Calculated properties

## V₂IrC, (11-20) film, about 7 Å thick (on the ordered crystal's own axes), with Co for the outermost Ir
PBEsol+DMFT results
largest lasting magnetic moment of any d shell in the paramagnetic regime: 0.514 μB
largest unscreened (instantaneous) d-shell local moment: 1.886 μB
effective mass enhancement: 1.374

## trigonal HfTi₄S₁₀ in #164, neutral S-site vacancy (site 2 of 5), 60-atom cell, from the pure elements
r2SCAN+D3(BJ) results
formation enthalpy: 3.09 eV

## Cd5HgSeTe5 in P3m1, neutral Te interstitial, 36-atom cell, from the pure elements
hybrid DFT (HSE06) results
remark: doubtful: it includes the strain energy of another functional's geometry
formation enthalpy: 1.29 eV

## tetragonal Zr₄InGe in #124, Cd substituting for In, 25% Cd
hybrid DFT (HSE06) results
density of electronic states g(E) within roughly 0.4 eV on either side of the Fermi level: 0.673 states/eV per atom

## δ-WN in P-6m2
SCAN results
density of electronic states g(E) within roughly 0.4 eV on either side of the Fermi level: 0.503 states/eV per atom

## RuNiSi, (001) film, about 10 Å thick (on the ordered crystal's own axes), with Pd for the outermost Ni
hybrid DFT (HSE06) results
density of electronic states g(E) within roughly 0.2 eV on either side of the Fermi level: 0.461 states/eV per atom

## orthorhombic MgPtAl in #62, neutral Pt-site vacancy, 24-atom cell
DFT-PBEsol results
density of electronic states g(E) within roughly 0.4 eV on either side of the Fermi level: 0.350 states/eV per atom

## Sn5Ge8C in Cm, In substituting for Sn (site 5 of 5), 1 in 15
DFT (LDA) results
remark: doubtful: it includes the strain energy of another functional's geometry
ΔE_sub: 0.26 eV

## tetragonal NiAl₂O₄ in #141, Sc substituting for Al, 1 in 8
DFT (LDA) results
remark: doubtful: it includes the strain energy of another functional's geometry
ΔE_sub: -0.50 eV

## rhombohedral Cd₅Zn₂S₄Se₃ in #160, neutral Cd-site vacancy (site 5 of 5), 42-atom cell
DFT (r2SCAN) results
remark: doubtful: the moment doesn't fit the electron count, so bands are partly filled on this k-mesh
M_tot per cell: 0.585 μB
largest atomic spin magnetic moment: 0.090 μB

## orthorhombic FrRbMnF₅ in #47, Co substituting for Mn, 1 in 4
DFT (r2SCAN) results
M_tot per cell: 0.000 μB
largest atomic spin magnetic moment: 3.417 μB

## ThCr2Si2-type NdCo₂P₂
TM results
net magnetization: 0.91 Bohr magnetons per atom

## orthorhombic AuCu₄ (010) surface in #71, 7.1 Å film
DFT-PBEsol results
density of electronic states g(E) within roughly 0.2 eV on either side of the Fermi level: 0.317 states/eV per atom

## tetragonal LaNbMnGe₂ in #119
DFT-PBEsol results
remark: without LO-TO splitting
top zone-centre optical mode: 258 cm⁻¹

## Mg3ZnIn2 in P4/mmm, (110) surface, 6.7 Å film
DFT-PBEsol results
workfunction: 3.88 eV

## orthorhombic Nb₅Si₂P in #69, neutral P-on-Si antisite, 32-atom cell, from the pure elements
DFT (r2SCAN) results
formation enthalpy: -0.42 eV

## monoclinic Sr₂CuP₂O₈ (001) surface in #12, 6.3 Å film
optB88-vdW results
remark: not the ground state
conduction band minimum below the vacuum level: 4.99 eV

## monoclinic NiCo₂Se₄ (001) surface, 10.5 Å film
TM results
density of electronic states g(E) within roughly 0.2 eV on either side of the Fermi level: 0.938 states/eV per atom

## orthorhombic SrMgSn (100) surface in #62, 12.1 Å film
MACE-MPA-0 (machine-learned potential) results
specific surface energy: 0.79 J m-2

## monoclinic MgHgS₂ (010) surface in #8, 6.2 Å film
SCAN+rVV10 results
conduction band minimum below the vacuum level: 4.00 eV

## Pd2In in Pnma, (100) surface, 5.6 Å film
WC results
remark: doubtful
density of electronic states g(E) within roughly 0.2 eV on either side of the Fermi level: 0.543 states/eV per atom

## TaNb2W3 in P2/m
DFT-PBEsol results
calculated band gap: 0.00 eV

## monoclinic Sb₂Se₃ (010) surface in #11, 4.0 Å film
hybrid DFT (HSE06) results
average distance from each atom to its closest neighbor: 2.570 angstrom
film thickness measured between the outermost atomic centers: 1.965 angstrom
shortest interatomic contact: 2.549 angstrom

## cubic Ba₂ScBiO₆ in #225, Hf substituting for Bi, 1 in 4
DFT (r2SCAN) results
remark: doubtful
M_tot per cell: 0.328 μB
largest atomic spin magnetic moment: 0.026 μB

## hexagonal BaAuCu in #187, neutral Au-site vacancy, 24-atom cell
SCAN+rVV10 results
remark: doubtful
density of electronic states g(E) within roughly 0.4 eV on either side of the Fermi level: 0.423 states/eV per atom

## tetragonal IrCo₂Al₃ in #123
DFT-PBEsol results
density of electronic states g(E) within roughly 0.4 eV on either side of the Fermi level: 0.381 states/eV per atom
spin polarization near the Fermi level: 8.78 %
largest atomic spin magnetic moment: 0.136 μB

## monoclinic BaAgBiTe₃ (010) surface in #11, 9.0 Å film
hybrid DFT (HSE06) results
specific surface energy: 0.33 J m-2

## InBiS2 in R-3m
DFT (r2SCAN) results
lattice constant a: 3.753 angstrom
lattice parameter c: 25.35 angstrom
density ρ: 6.250 g/cc
average distance from each atom to its closest neighbor: 2.650 angstrom
average distance from Bi to its 2 nearest neighbors: 2.770 angstrom

## trigonal Ag₅Cu₄ (101̄1) surface in #164, 9.5 Å film
DFT (r2SCAN) results
density of electronic states g(E) within roughly 0.2 eV on either side of the Fermi level: 0.275 states/eV per atom

## monoclinic Mg₅VO₆ (010) surface in #12, 13.4 Å film
mBEEF results
remark: doubtful
net magnetization: 0.22 Bohr magnetons per atom

## Cs2NaLaBr2Cl4 in I4/mmm
DFT (LDA) results
volume: 31.9 Å³/atom

## orthorhombic HfNi₂Ru₄Zn in #38
DFT (r2SCAN) results
average distance from Ru to its 12 nearest neighbors: 2.683 angstrom